First-principles data

With transition-state theory on rev-vdW-DF2//r2SCAN+rVV10, we obtain for bis(ethylcyclopentadienyl)ruthenium adsorbed on a full inhibitor layer of ethanol (bound by EtOH → C2H5O* + ½ H2; 4.7 per nm²), less one molecule per cell, on bare Cu(111) (1.48 nm² cell) (remark: not checked against measurements; with estimated vibrations) a lg(k_des/s⁻¹), molecular desorption, T = 150 °C of 12.0.
With r2SCAN+rVV10, we obtain for Ga,F-codoped monoclinic ZrO2 (P21/c) with Ga on 3.12% of cation sites and F on 1.56% of anion sites (stress-free, one quasi-random Zr31GaO63F cell) an average Z*_Born(Ga) of 3.58 e, an average Z*_Born(Zr) of 5.28 e, an average Z*_Born(O) of -2.63 e and an average Z*_Born(F) of -1.53 e.
Calculations on a complex of Zn at a substitutional site and B at a substitutional site in Si (charge 0, spin 1/2, about Cs symmetry, nucleus: Zn with 3 Si at 2.34 to 2.42 Å, part of the defect, 2.42 Å from the atom with the most spin) with DD-PBE0 on HSE06 geometries (remark: the ground state is unsure; probably depends on the cell's size) yield an eQV_zz/h (⁶⁷Zn) of 50.3 MHz and a N↑ − N↓ in the atom's Voronoi cell of 0.098 electrons.
Calculations on the reaction O-H* + Hf(OtBu)4 → O-Hf(OtBu)3* + tBuOH (Hf(OtBu)4 = tetrakis(tert-butoxo)hafnium) on amorphous WO3 with 4.1 OH per nm² (a model of tungsten's native oxide) (1.46 nm² cell, gas at 10 Pa) with transition-state theory on ωB97M-V//r2SCAN+rVV10 (remark: r2SCAN+rVV10 missed its lab check on sticking probabilities; an upper limit; no saddle was found; one patch of a glass that a learned potential made) yield a lg(r_net / s⁻¹) per site, competing pathways excluded, T = 150 °C of 4.1, a lg(r_net / s⁻¹) per site, competing pathways excluded, T = 250 °C of 4.0, a lg(r_net / s⁻¹) per site, competing pathways excluded, T = 350 °C of 4.0 and a lg(r_net / s⁻¹) per site, competing pathways excluded, T = 450 °C of 4.0.
Calculations on the reaction Al(iPr-amd)Cl2* → Al(iPr-amd)Cl* + Cl* on Al-terminated θ-CuAl2(001) (iPr-amd: N,N'-diisopropylacetamidinate) with harmonic transition-state theory on rev-vdW-DF2 (remark: this method missed its lab check on barriers) yield a log10(kf/s⁻¹) at 200 °C of 10.0, a log10(kf/s⁻¹) at 300 °C of 10.6, a log10(kf/s⁻¹) at 400 °C of 11.0, a log10(k_rev/s⁻¹) at 300 °C, per site at unit coverages of 7.5 and a log10 of the reactive sticking probability at 300 °C of -0.4.
Calculations on Y on Au's site at the intrinsic stacking fault on (111) in Au in Fm-3m with r2SCAN (VASP) (remark: this method missed its lab check; no larger than its uncertainty) yield a change in fault energy per 1% of sites, estimated for a dilute random solid solution of 0.1 mJ/m².
With ωB97M-V//ωB97X-D3(BJ), we obtain for H⁻ formation from CH2FCH=CH2 by gas-phase DEA with CHFCHCH2 as the neutral co-product (parent molecule: 3-fluoropropene) (remark: not checked against measurements) a thermochemical reaction threshold ΔE(0 K) of 2.77 eV.
Calculations on the antipolar Pbca phase of HfO2 with 6.25% Ti substitution on the cation sublattice (clamped to the polar phase's (111) plane at -1% biaxial strain, in its own lowest orientation, one quasi-random Hf30Ti2O64 cell) with GGA-PBEsol (remark: not checked against measurements) yield a calculated bandgap energy (counting any defect levels) of 3.08 eV.
With r2SCAN on r2SCAN+rVV10 geometries, we obtain for a T-phase (P42/nmc) ZrO2 (112) film with 8 layers of metal ions and vacuum on both sides (indexed on a 3.6 × 3.6 × 5.2 Å cell, at -1.5% biaxial strain, bare) (remark: not checked against measurements) a surface energy per unit area (mean of both faces, relative to the equally strained crystal) of 1.65 J/m2, an excess energy over the strain-free bulk monoclinic polymorph (P21/c) of 561.1 meV per cation, an energy of the equally strained parent crystal relative to the unstrained bulk monoclinic (P21/c) phase of 99.1 meV per cation and a size of the vacuum-level shift from one face to the other of 0.00 eV.
Calculations on O on P's site in zinc-blende GaP in F-43m (charge -1, atom: Ga with 1 O at 2.07 Å, 2 P at 2.47 Å and 1 Ga at 2.65 Å, 2.1 Å from the defect) with r2SCAN ΔSCF (remark: such values missed their lab check, which had only other elements) yield a binding-energy shift of the Ga 2p photoemission peak from its position in the defect-free material of -0.47 eV, an initial-state Ga 2p binding-energy shift with respect to the pristine crystal of -0.52 eV and a final-state contribution to the Ga 2p core-level shift relative to the perfect crystal of 0.05 eV.
Calculations on a free-standing (010) slab of antipolar orthorhombic (Pbca) Hf0.5Zr0.5O2 with 2 cation layers (indexed on a 10.0 × 5.2 × 5.1 Å cell, Hf and Zr in alternate planes, bare) with LDA on r2SCAN+rVV10 geometries (remark: not checked against measurements; the film left that phase as it relaxed, and what it became depends on the search) yield a slab energy in excess of the bulk crystal divided by the total area of both surfaces of 1.475 J/m2, a total energy relative to the bulk m-phase (P21/c) of 1194.7 meV per cation and a size of the vacuum-level shift from one face to the other of 0.04 eV.
Calculations on W on Cd's site in wurtzite CdS in P63mc (with the pure elements as reservoirs) with rev-vdW-DF2 with HSE06 band edges (remark: not checked against measurements) yield a defect formation enthalpy with the Fermi energy at midgap of 2.49 eV and a q minimizing the formation energy E_f(q) at EF = Eg/2 above the VBM of 2 e.
With r2SCAN ΔSCF, we obtain for an O atom (neighbours Ga at 1.90 Å (which has 4 O), Zn at 1.96 Å (4 O), In at 2.13 Å (5 O), Zn at 2.14 Å (4 O); 2.1 Å from the defect) at an O vacancy (charge +2; the missing O was bonded to 1 Ga and 2 Zn; nearest metals Zn at 2.0 Å, Ga at 2.1 Å, Zn at 2.3 Å, In at 3.5 Å and Ga at 3.6 Å) in amorphous multicomponent oxide with In, Ga and Zn cations in a mole ratio of 4:2:3 (remark: not checked against measurements; a learned potential made the glass; without the cell's charged background, about 0.2 eV higher per unit of positive charge) a ΔBE(O 1s) relative to the O mean in the defect-free film of 0.55 eV.
Calculations on interstitial Hf in monoclinic HfO2 in P21/c (charge +2) with r²SCAN (remark: such values missed their lab check, which had only other elements; the frozen core may make Hf's shifts 10 to 20% too large) yield a Hf 4f initial-state CLS (binding-energy scale, perfect-crystal reference) of one atom at a distance of 0.0 Å from the defect centre of -0.84 eV, a Hf 4f initial-state CLS (binding-energy scale, perfect-crystal reference) of one atom at a distance of 2.5 Å from the defect centre of -0.32 eV, a Hf 4f initial-state CLS (binding-energy scale, perfect-crystal reference) of one atom at a distance of 2.8 Å from the defect centre of 0.10 eV, a Hf 4f initial-state CLS (binding-energy scale, perfect-crystal reference) of one atom at a distance of 2.9 Å from the defect centre of 0.21 eV, a Hf 4f initial-state CLS (binding-energy scale, perfect-crystal reference) of one atom at a distance of 3.0 Å from the defect centre of 0.25 eV and an initial-state Hf 4f core-level binding-energy shift relative to the perfect crystal (single atom 3.2 Å from the defect center, lower value of the 2 inequivalent sites at that distance) of 0.31 eV.
Calculations on the gas-phase DEA channel Ge(NCO)4 + e⁻ → Ge(NCO)3 + NCO⁻ with r2SCAN-D4//ωB97X-D3(BJ) (remark: not checked against measurements) yield a thermochemical reaction threshold ΔE(0 K) of 0.51 eV.
With scalar-relativistic CCSD(T), we obtain for a neutral N atom interacting with a neutral In atom in vacuum (lowest electronic state found, relative to the separate atoms) (remark: not checked against measurements) a potential energy of interaction with the atoms 0.15 Å apart of 11216.6 eV, a potential energy of interaction with the atoms 0.2 Å apart of 6547.3 eV, a potential energy of interaction with the atoms 0.25 Å apart of 4071.1 eV, a potential energy of interaction with the atoms 0.3 Å apart of 2662.8 eV, a potential energy of interaction with the atoms 0.35 Å apart of 1831.2 eV and a potential energy of interaction with the atoms 0.4 Å apart of 1314.0 eV.
Calculations on a neutral Zn atom interacting with a neutral Lu atom in vacuum (lowest electronic state found, the interaction energy over the bare nuclei's repulsion) with scalar-relativistic r2SCAN (remark: not checked against measurements) yield a screening function of the repulsive pair potential at 1.4 Å of 0.00121, a screening function of the repulsive pair potential at 1.5 Å of 0.000867, a screening function of the repulsive pair potential at 1.6 Å of 0.000628, a screening function of the repulsive pair potential at 1.8 Å of 0.000333, a screening function of the repulsive pair potential at 2 Å of 0.000172 and a screening function of the repulsive pair potential at 2.2 Å of 7.9e-05.
With HSE06 ΔSCF on r2SCAN+rVV10 geometries, we obtain for an N atom (in a molecule with no bond to the surface; bonded to H and 2 C; donating an H bond to O) of intact adsorbed imidazole on hydroxylated α-cristobalite SiO2(101) (single silanols, 4.9 OH/nm²) (coverage 0.61 per nm²) (remark: not checked against measurements) a core-level N 1s binding-energy shift (relative to N bonded to H and 2 C in gaseous imidazole) of -0.48 eV.
With HSE, we obtain for tungsten on the gallium site with added hydrogen near the interface of a-SiO2 on a-InGaZnO4 (6.1 Å into the amorphous InGaZnO4 from interface 1) (remark: one site in one model; the glass itself may hold the carrier; the passivant doesn't stay bonded at the defect; includes a wider rearrangement of the stack; an unsure charge correction; this method missed its lab check) an ε(+4/+3) − E_VBM, a-InGaZnO4 of 2.47 eV.
With harmonic transition-state theory on r2SCAN+rVV10//rev-vdW-DF2, we obtain for the reaction Mo(CH3NCH2)(N(CH3)2)* → Mo(N(CH3)2)* + CH3NCH2* on Mo/N-terminated β-Mo2N(001) (remark: the same calculation in rev-vdW-DF2 missed its lab check on barriers; the saddle has no imaginary mode on a rigid slab) a log10(kf/s⁻¹) at 200 °C of -0.4, a log10(kf/s⁻¹) at 300 °C of 2.0, a log10(kf/s⁻¹) at 400 °C of 3.7 and a log10(k_rev/s⁻¹) at 300 °C, per site at unit coverages of 7.4.
With HISS, we obtain for Cr replacing Ga in GaN (net spin 3 μB at charge 0 and 4 μB at charge -1) (remark: such values missed their lab check) a spectral width of the emission at T = 0 K (h⁺ capture, initial q = -1) of 0.53 eV.
With LDA on r2SCAN+rVV10 geometries, we obtain for Zn-for-Ga substitution at the (10-10) 180° domain wall of wurtzite-structure GaN (the zigzag inversion boundary IDB*, charge -1, one defect per 99 Å² of wall) (remark: not checked against measurements; uncorrected for its images' field, which can attract the wall) an E_bind (defect–wall, positive when attractive) of 0.057 eV and an absolute energy difference between the two domains of 0.000 eV.
Calculations on wurtzite GaN with Ge on 12.5% of the cation sites and compensating vacancies on 4.17% of the cation sites (stress-free, one quasi-random Ga40Ge6N48 cell) with GGA-PBEsol (remark: not checked against measurements) yield a static dielectric constant in the c-plane, strain-clamped of 10.40 and a static dielectric constant parallel to c at constant strain, ε∥^S of 11.49.
Calculations on a C atom (in C6H5CoO; bonded to O and Co, and to 3 Ir of the surface) of reacted CoCp(CO)2 (split into C6H5CoO (on Ir) and CO (on Ir)) on p(2×2)-O/Ir(111) (0.25 ML, fcc hollow) (coverage 0.98 per nm²) with r2SCAN ΔSCF on r2SCAN+rVV10 geometries (remark: not checked against measurements; other products may be lower) yield a C 1s binding energy plus the adsorbate-free surface's work function, minus the 1s binding energy of C bonded to O and Co in gas-phase CoCp(CO)2 of -1.52 eV, an initial-state part of the C 1s shift (relative to C bonded to O and Co in gaseous CoCp(CO)2, after adding the adsorbate-free surface's work function) of 1.72 eV and a final-state (screening) part of the C 1s shift (relative to C bonded to O and Co in gaseous CoCp(CO)2, after adding the adsorbate-free surface's work function) of -3.24 eV.